Calculated properties

At the r2SCAN level, the (10-10) hexagonal B6 Nb2 Sc1 surface [P6/mmm] (13.9 Å slab) shows a calculated band gap of 0.00 eV.

At the HSE06 level, a neutral gallium antisite on the magnesium site (13-fold site) in tetragonal Ga1 Mg4 Sn3 [P4/mmm] (relative to the pure elements, supercell of 32 atoms) (remark: doubtful: it includes the strain energy of another functional's geometry) shows an E_form of 0.42 eV.

At the MS-PBEl level, monoclinic Ba3 Ga4 Si2 [C2/m] shows an electronic density of states near the Fermi level (within about 0.2 eV) of 0.441 states/eV per atom.

At the PET-OMat-S (machine-learned potential) level, monoclinic Br4 Ca1 Li1 Na1 [Cm] shows a shear modulus (VRH average) of 5.39 GPa, a Young's modulus (Voigt–Reuss–Hill average) of 13.92 GPa, a highest phonon frequency at q = 0 for the cell used in the calculation of 250.1 1/cm, an energy of mixing ΔE_mix (reference states: Li2CaBr4 and Na2CaBr4, both in space group C2/m) of 13.70 meV/atom, an isotropic Poisson ratio (VRH) of 0.292 and a polycrystalline P-wave velocity of 2.466 km s⁻¹.

At the MS-PBEl level, chromium-site silver in cubic Cr1 Ir3 [Pm-3m] (sublattice concentration 1/8) shows an electronic density of states near the Fermi level (within about 0.4 eV) of 0.789 states/eV per atom, a spin polarisation of the electronic states near the Fermi level of 19.87 %, a total spin magnetic moment of the cell of 8.057 Bohr magnetons and a maximum atom-resolved spin moment of 2.144 Bohr magnetons.

According to r2SCAN, Pd substituting for Ni (site 3 of 3) in CoNi4O8 [C2/m] (1 in 8) (remark: doubtful: two programs disagree under PBEsol) has a substitutional energy of 1.81 eV.

According to HSEsol+SOC, the (010) monoclinic Bi1 Lu1 O4 surface [C2/c] (5.5 Å slab) (remark: doubtful: it includes the strain energy of another functional's geometry) has a surface energy σ of 1.32 J/m2.

At the r2SCAN level, the (110) orthorhombic Ru1 Ta1 surface [Cmmm] (9.0 Å slab) shows an E_vac − EF of 4.51 eV.